{"formula": "hydroxyl-covered (0001) face of alpha-Al2O3 bearing 15.3 bridged OH groups per square nanometre", "case": "C atom (in a molecule with no bond to the surface; bonded to 2 O and C) of intact adsorbed EtCOOH, coverage 0.73 per nm²", "xc": "r2SCAN on r2SCAN+rVV10 geometries", "remark": "less sure, as electrons probably drifted into a level that the hole pulls down", "net Bader charge of the core-ionized carbon atom, core-hole charge included [e]": 0.47, "Bader electrons gained by the adsorbate upon core-hole creation (overestimates the charge transfer)": 0.14}
{"formula": "In2O3 with an amorphous structure", "case": "O atom (bonded to 4 In; 3.75 Å from the defect) at an O vacancy (charge 0; the missing O was bonded to 3 In; nearest metals In at 1.8 Å, In at 2.0 Å, In at 2.6 Å, In at 3.5 Å and In at 3.8 Å)", "xc": "HSE06 on r2SCAN geometries", "remark": "such values missed their lab check; a learned potential made the glass; the structure isn't a minimum in HSE06", "¹⁷O quadrupole coupling constant (C_Q) [MHz]": 3.93}
{"formula": "zinc-blende gallium monophosphide", "sg": "No. 216", "case": "antisite P on the Ga sublattice (PGa), net spin 0 μB at charge +2 and 1 μB at charge +1", "xc": "DFT-r2SCAN", "remark": "other motions may carry the capture; such barriers missed their lab check, and real ones can be far lower", "Eb (Marcus), electron capture, q = +2 [eV]": 0.39}
{"formula": "oxidation of the Si-H bond of Si(OH)-H on an edge of an H-saturated ten-atom Si cage, a cluster model of the (100) silicon face, by H2O2 in aqueous HCl", "case": "3 further explicit waters, etchant at 1 mol/L, its parts already together, multistep oxidation", "xc": "ωB97M-V/SMD//B3LYP-D4", "remark": "this method missed its lab check", "ΔE‡_elec(gas) contribution to ΔG‡ (25 °C) [kJ mol⁻¹]": 38.4, "solvation part of ΔG_act (continuum model, T = 25 °C) [kJ mol⁻¹]": 17.2, "ΔZPVE term in ΔG‡ (25 °C) [kJ mol⁻¹]": -2.7, "thermal enthalpy part of the Gibbs energy barrier at 25 °C [kJ mol⁻¹]": -0.7, "−TΔ‡S (25 °C) [kJ mol⁻¹]": 58.8}
{"formula": "low-cristobalite SiO2(101) carrying 4.9 single (Q³) SiOH groups per 100 Å²", "case": "reaction Si-O-H* + SiH3(NiPr2) → Si-O-SiH3* + HNiPr2 (next cycle's ligand exchange; following O-H* + SiCl4 → O-SiCl3* + HCl and then O-SiCl3* + H2O → O-SiCl2(OH)* + HCl and then O-SiCl2(OH)* + H2O → O-SiCl(OH)2* + HCl and then O-SiCl(OH)2* + H2O → O-Si(OH)3* + HCl; the grafted Si is bonded to one O of the surface), 1.63 nm² cell", "xc": "HSE06-D3(BJ)//r2SCAN+rVV10 with a ωB97M-V cluster correction", "remark": "not checked against measurements", "adsorption energy prior to reaction (negative values indicate binding) [eV]": -0.90, "ΔE_rxn (separated reactants → separated products) [eV]": -0.65}
{"formula": "H2O2(ad) → 2 OH(ad) on Ir(111) (CO precoverage: 7.8 nm⁻²)", "case": "1.03 nm² cell", "xc": "rev-vdW-DF2", "remark": "this method missed its lab check on clean surfaces' barriers; the layer rearranges into a higher form than its reference, and a lower one may exist; it binds differently on the clean surface", "coverage-induced shift of the transition-state energy from its clean-surface value, both relative to the gas phase [eV]": 0.27}
{"formula": "boron monophosphide (BP)", "sg": "No. 216", "case": "Ti replacing B at the coherent twin interface with (111) twin plane, a rotation twin, charge +1", "xc": "PBEsol on rescaled r2SCAN geometries (VASP)", "remark": "not checked against measurements; uncertain by about 0.005 eV from the potential step across the fault", "dopant segregation energy at the site closest to the fault plane, taken from the side of the polar fault with the lower dopant energy, negative values meaning segregation is favored [eV]": 0.180, "dopant segregation energy at the most favorable site near the fault, taken from the side of the polar fault with the lower dopant energy, negative values meaning segregation is favored [eV]": -0.227}
{"formula": "amorphous In-Ga oxide (In:Ga = 1:2)", "case": "nearest metal to an H on metal at an O vacancy holding one H (charge -1; with two electrons trapped on metals)", "xc": "LAK ΔSCF on r2SCAN geometries", "remark": "not checked against measurements; a learned potential made the glass; without the cell's charged background, about 0.2 eV higher per unit of positive charge; some sites may ionize in a larger cell; some sites aren't minima in HSE06; some sites include a lasting rearrangement of the glass; most sites are probably less stable than at charge +1", "Ga 2p ⟨ΔEb⟩ over 21 Ga sites (zero at the mean Ga binding energy of the film without defects) [eV]": -0.14, "Ga 2p binding energy minus its mean value in the defect-free film (minimum over 21 Ga sites) [eV]": -0.56, "Ga 2p chemical shift with respect to the average Ga 2p binding energy in the defect-free film, highest of 21 sites where that atom is gallium [eV]": 0.36, "site-averaged gallium 2p core-electron binding energy shift (ΔCEBE) for the 12 sites bonded to 3 oxygen and 1 hydrogen atoms, relative to the gallium mean in the defect-free film [eV]": -0.20, "site-averaged gallium 2p core-electron binding energy shift (ΔCEBE) for the 9 sites bonded to 4 oxygen and 1 hydrogen atoms, relative to the gallium mean in the defect-free film [eV]": -0.07}
{"formula": "NO adsorbed on the Rh(111) surface with 1.9 preadsorbed Cp ligands per nm²", "case": "1.57 nm² cell", "xc": "r2SCAN+rVV10//rev-vdW-DF2", "remark": "the same calculation in rev-vdW-DF2 missed its lab check on clean surfaces; the slab's lower magnetic state isn't used", "E_ads (negative if bound) [eV]": -2.87}
{"formula": "the reaction CH3CHCH3* → CH3CCH3* + H* on Ni/Si-terminated NiSi(010) (axes b < a < c)", "xc": "harmonic transition-state theory on RPBE//rev-vdW-DF2", "log10(kf/s⁻¹) at 200 °C": 1.4, "log10(kf/s⁻¹) at 300 °C": 3.5, "log10(kf/s⁻¹) at 400 °C": 5.0, "common logarithm of the rate constant of the back reaction in s⁻¹ per site, at 300 °C and unit coverages": 4.7}
{"formula": "zinc monosulfide (ZnS)", "sg": "No. 186", "case": "wurtzite structure, in shear on (0001) along [1-100], other stresses relaxed", "xc": "DFT-r2SCAN", "strain perpendicular to the slip plane at a shear strain of 1.4% [%]": 0.0, "strain perpendicular to the slip plane at a shear strain of 3.5% [%]": 0.0, "strain perpendicular to the slip plane at a shear strain of 7% [%]": 0.0, "strain perpendicular to the slip plane at a shear strain of 10.5% [%]": 0.0, "strain perpendicular to the slip plane at a shear strain of 14% [%]": 0.0, "strain perpendicular to the slip plane at a shear strain of 17.5% [%]": -0.1}
{"formula": "AlH3(N(CH3)3) adsorbed on Al-terminated γ-TiAl(110) precovered with 3.7 N(CH3)2 per nm²", "case": "1.37 nm² cell", "xc": "rev-vdW-DF2", "remark": "the layer rearranges into a higher form than its reference, and a lower one may exist; an adsorbed state may be short-lived", "shortest bond from adsorbate Al to surface Al [Å]": 2.57, "shortest Al-Ti distance (adsorbate Al, surface Ti) [Å]": 2.65, "shortest H-Ti distance (adsorbate H, surface Ti) [Å]": 1.88, "shortest H-Al distance (adsorbate H, surface Al) [Å]": 1.76, "intra-adsorbate Al–N bond length [Å]": 2.09, "largest C-N bond length inside the adsorbate [Å]": 1.49}
{"formula": "monoclinic zirconium(IV) oxide", "sg": "No. 14", "case": "Sc–La complex (ScZr–LaZr), charge -1, spin 1/2, about C1 symmetry, nucleus: Zr with 7 O at 2.06 to 2.23 Å, 3.11 Å from the atom with the most spin", "xc": "DD-PBE0 on HSE06 geometries", "remark": "this charge is never the stable one; the isotropic part is numerically unsure by about 3 MHz; the isotropic part lacks core polarization", "⁹¹Zr isotropic hyperfine coupling constant [MHz]": 4.99}
{"formula": "aqueous-phase Si–N bond scission by F⁻/NH4⁺ in the SiN_x model cluster Si(NH2)2(OH)-N(SiH3)2", "case": "3 further explicit waters, etchant at 1 mol/L, its parts already together, an alternative to the lowest path found, associative path", "xc": "ωB97M-V/C-PCM//B3LYP-D4", "remark": "this method missed its lab check; ωB97M-V's Si-N barriers are far below those from measured etch rates", "activation free energy at 25 °C (largest rise from the reactants or any earlier minimum) [kJ mol⁻¹]": 90.7}
{"formula": "CuAl2", "sg": "I4/mcm", "case": "dissolved La, rich limits set by the pure elements or spontaneous vacancies, ignoring other compounds", "xc": "optB86b-vdW on r2SCAN geometries", "remark": "the same calculation in r2SCAN missed its lab check; this route is in doubt", "equilibrium activation energy Q for diffusion via Al vacancies in the Cu-rich limit, measured from its lowest-energy site [eV]": 1.60, "Q (V_Al mechanism, equilibrium, Al-rich, from the most stable site) [eV]": 1.84}
{"formula": "wurtzite ZnO containing 16.7 at.% calcium relative to total cations", "case": "stress-free, one quasi-random Zn40Ca8O48 cell, uniform polarization reversal through the layered hexagonal structure", "xc": "r2SCAN+rVV10", "average displacement of the anions with respect to the cations [Å]": 1.164, "path-averaged effective charge of an anion [e]": -2.02}
{"formula": "elemental ruthenium (Ru)", "sg": "No. 225", "case": "under a constant hydrostatic pressure of 4 GPa, in tension along [111], other stresses relaxed, stress and strain counted from the hydrostatic state", "xc": "DFT-PBEsol", "remark": "not checked against measurements; in r2SCAN an instability sets in before the peak", "theoretical tensile strength, taken at the first true-stress peak [GPa]": 57.9, "engineering tensile strain at peak stress [%]": 20}
{"formula": "one Pt atom on free-standing monolayer 1H-TaS2 with one Ta vacancy", "xc": "r2SCAN+rVV10 on rev-vdW-DF2 geometries", "remark": "not checked against measurements; a trap on the path costs more to leave; leaving the opening costs more; noisy, as this method makes the sheet falsely magnetic", "through-plane migration barrier across the sheet from the landing site [eV]": 0.09}
{"formula": "Al(N(CH3)2)2 adsorbed on Al/Cu-terminated η2-CuAl(001) (axes b < c < a)", "xc": "rev-vdW-DF2", "ΔΦ (after minus before adsorption) at one adsorbate per 1.23 nm² [eV]": -0.83, "highest unscaled harmonic adsorbate frequency ω_max [cm^-1]": 2997}
{"formula": "dissociation of adsorbed Si2H6 into 2 SiH3* on Si-terminated CoSi2(111) precovered with 6.3 CH2CHCH2 nm⁻²", "case": "1.12 nm² cell", "xc": "harmonic transition-state theory on RPBE//rev-vdW-DF2", "remark": "the surface itself rearranges; the layer rearranges into a higher form than its reference, and a lower one may exist; the search may have missed a lower arrangement of the layer; no saddle, and the path may rise further", "common logarithm of the rate constant of the back reaction in s⁻¹ per site, at 300 °C and unit coverages": 6.7}
{"formula": "gas-phase abstraction by OH from Ni(dmap)2, giving Ni(CH3N(CH2)CH2CH(CH3)O)(dmap) and H2O", "case": "dmap: 1-dimethylamino-2-propoxide", "xc": "ωB97M-V//ωB97X-D3(BJ) (ωB97X-V for some structures)", "remark": "this method missed its lab check on activation energies", "activation enthalpy at 298 K relative to the separated reactants on the doublet surface [kJ mol⁻¹]": -34.0}
{"formula": "a shorted capacitor of polar (Pca21) Hf0.5Zr0.5O2 (111) between Pt(111) electrodes", "case": "6 cation planes thick, ordered alloy, fcc Pt strained to fit the film, abrupt single-domain model, polarization counted from cubic fluorite, with Nb in place of all the outermost cations and 1/2 O added for each outermost cation at its top interface, at the top electrode", "xc": "PBEsol with a finer k-mesh on r2SCAN+rVV10 geometries", "remark": "the same calculation in r2SCAN+rVV10 missed its lab check; an electrode reconstructed; rough, as the potential in the film isn't linear; includes any change in the interface's bonding", "n-type SBH difference between polarization states (away from minus toward the electrode) [eV]": 0.02}
{"formula": "an extra C atom in amorphous W2C", "case": "in one cell, at the highest saddle of the easiest endless path, with nearby atoms C 1.90, C 1.91, W 2.04, W 2.07, W 2.16, W 2.21, W 2.48 Å away, without zero-point energy", "xc": "PBEsol on rescaled r2SCAN geometries", "remark": "not checked against measurements; exchange with the host's own atoms wasn't searched, and may be easier; for H in metallic glasses such barriers are mostly above the measured ones; a learned potential made the glass", "Q_perm per atom, from diamond [eV]": 1.99, "energy barrier to diffusion E_diff [eV]": 2.36}
{"formula": "hydroxylated (0001) surface of hexagonal La2O3 with 10.0 OH groups per nm²", "case": "surface O atom (bonded to 2 H and 2 La; donating an H bond to F, donating an H bond to O; 0.2 Å above the adsorbate-free surface's top heavy atom) beside the adsorbed product of the step O-H* + WF6 → O-WF5* + HF, coverage 0.83 per nm²", "xc": "r2SCAN ΔSCF on r2SCAN+rVV10 geometries", "remark": "its lab check passed, but had no case like this; one of several forms of this termination; the surface is metastable, as it has a lower form; the product may have lower forms; a little less sure, as it converged slowly", "O 1s core ionization energy (relative to the vacuum level of the surface with no adsorbate, calibrated using one experimental peak) [eV]": 536.14}
{"formula": "Mo3Al", "sg": "Pm-3n", "case": "interstitial B, most stable site, B next to 5 Mo and 2 Al, B taken from α-rhombohedral B", "xc": "PBEsol on rescaled r2SCAN geometries", "remark": "not checked against measurements", "solution energy without ZPE correction [eV]": 2.48}
{"formula": "vacuum-separated Hf0.5Zr0.5O2 (100) slab containing 6 cation planes and constructed from the antipolar orthorhombic structure (space group Pbca)", "case": "indexed on a 10.0 × 5.2 × 5.1 Å cell, Hf and Zr in alternate planes, with 1 HCl taken up on each face per 27 Å² cell", "xc": "LDA on r2SCAN+rVV10 geometries", "remark": "not checked against measurements; the bare film is only metastable", "energy of adsorption on the initially bare film, per HCl (negative when energetically favoured) [eV]": -2.328}
{"formula": "monoclinic HfO2", "sg": "P21/c", "case": "Nb on Hf's site next to a vacancy of O, charge +2, spin 1/2, on the O site with 3 Hf at a mean 2.08 Å, about C1 symmetry, nucleus: Hf with 7 O at 2.04 to 2.30 Å, 3.48 Å from the atom with the most spin", "xc": "PBEsol on HSE06 geometries", "remark": "hardly checked against measurements for such a metal; the isotropic part lacks core polarization", "isotropic hyperfine coupling constant of ¹⁷⁷Hf [MHz]": 23.2, "¹⁷⁷Hf anisotropic hyperfine parameter b (A∥ = a + 2b) [MHz]": 0.95}
{"formula": "dissociation of adsorbed AlH(CH3)2 into adsorbed AlH(CH3) and CH3 on the Al/Sc-terminated Al3Sc(111) surface bearing 8.6 Cl atoms per nm²", "case": "1.16 nm² cell", "xc": "harmonic transition-state theory on r2SCAN+rVV10//rev-vdW-DF2", "remark": "the same calculation in rev-vdW-DF2 missed its lab check on clean surfaces' barriers", "log10(kf/s⁻¹) at 200 °C": -0.5, "log10(kf/s⁻¹) at 300 °C": 1.7, "log10(kf/s⁻¹) at 400 °C": 3.2}
{"formula": "reaction Co(iPr-dad)2(g) + 10 H2(g) → Co(s) + 4 HCN(g) + 12 CH4(g)", "case": "iPr-dad: 1,4-diisopropyl-1,4-diazabutadiene", "xc": "RPBE//rev-vdW-DF2", "remark": "this method missed its lab check, putting depositions too far uphill", "ZPE-uncorrected reaction energy (electronic energies only) [eV]": -6.82, "Gibbs free energy of reaction at 200 °C and 1 bar partial pressure of each gas [eV]": -10.78, "Gibbs free energy of reaction at 300 °C and 1 bar partial pressure of each gas [eV]": -11.74, "Gibbs free energy of reaction at 400 °C and 1 bar partial pressure of each gas [eV]": -12.66}
{"formula": "chlorine interstitial in an amorphous HfO2 capacitor stack with Ru(0001) electrodes", "case": "1.8 Å from the electrode's outer plane at interface 1, 10.5×10¹³ per cm²", "xc": "DFT-HSE06", "remark": "one site in one model; run without spin; not checked against measurements", "E_f at the electrode's EF (Cl2 molecule reference) [eV]": -1.62}
{"formula": "amorphous Ga2O3", "case": "O atom (bonded to 3 Ga; 2.52 Å from the defect) at an O vacancy holding one H (charge -1; as H on metal; the missing O was bonded to 3 Ga; nearest metals Ga at 1.7 Å, Ga at 1.7 Å, Ga at 2.0 Å, Ga at 3.3 Å and Ga at 3.3 Å)", "xc": "HSE06 on r2SCAN geometries", "remark": "such values missed their lab check; a learned potential made the glass; metals trap two of the electrons", "¹⁷O quadrupole coupling constant (C_Q) [MHz]": 4.77}
{"formula": "gas-phase formation of Al(CH3)(NH2)2 and CH4 from Al(CH3)2(NH2) and NH3 by protonolysis", "xc": "PW6B95-D3(BJ)//ωB97X-D3(BJ)", "remark": "the same calculation in ωB97M-V missed its lab check on activation energies", "enthalpy of the singlet transition state relative to the separated reactants at 298 K [kJ mol⁻¹]": 37.4}